crystal & case & functional & remark & result \\
\hline
cubic diamond (C) & v$_\text{C}$-Sn$_\text{C}$ associate, charge -1, spin 1/2, about C2h symmetry, nucleus: C with 4 C at 1.52 to 1.56 Å, 1.52 Å from the atom with the most spin, mean of 4 alike & DD-PBE0 on HSE06 geometries & - & ¹³C isotropic hyperfine parameter a$_{iso}$ -7.82 MHz; b(¹³C) (where A∥ = a + 2b) 1.31 MHz; net spin within the atom's Voronoi cell 0.004 electrons \\
the aqueous cleavage of the Si-O bond of Si(OSiH3)(OH)2-OSiH3 (a cluster model of SiO2) by HF2⁻ & 1 further explicit water, etchant at 1 mol/L, associative path & ωB97M-V/SMD//B3LYP-D4 & this method missed its lab check; with so few waters the separated reactants lie too high, so the etchant seems too reactive & electronic energy of the entrance-channel complex relative to the separated-reactant asymptote -49.8 kJ/mol; electronic energy of the Si–F bond-forming first transition state with respect to the separated reactants -27.7 kJ/mol; electronic energy change on forming the intermediate adduct from the isolated reactants -45.0 kJ/mol; electronic energy of TS2 (Si-O bond cleavage and H transfer) relative to the separated reactants -32.0 kJ/mol; electronic energy of the post-reaction complex with respect to the separated reactants -59.3 kJ/mol \\
bare CoSi2(111), ending in a Si-Co-Si trilayer & ordered monolayer of the carboxylic acid C19H38O2 (R-COOH → RCOO* + ½ H2, R = octadecyl), grafting density 4.1 molecules/nm², 2 per simulation cell & rev-vdW-DF2 & not checked against measurements & monolayer formation energy per molecule from the uncoated substrate and the vapor (negative values favorable) -2.67 eV; area-normalized reaction energy with respect to the uncoated substrate and the vapor (negative values favorable) -11.0 eV/nm²; work function of the unfunctionalized surface 5.31 eV \\
(001)Si/HfO$_2$ structure & O atom (bonded to 1 Si at 1.64 Å and 2 Hf at 2.26 to 2.39 Å; 3.0 Å from the defect's centre; 1.4 Å into the amorphous HfO2 from the interface) at an O vacancy with added F (charge +1; 0.5 Å into the amorphous HfO2 from the interface) in a stack & r2SCAN ΔSCF on HSE06 geometries & atoms' shifts narrowly missed their lab check; one small model of the interface & O 1s core-level shift (CLS) referenced to the same atom in the defect-free cell 0.33 eV \\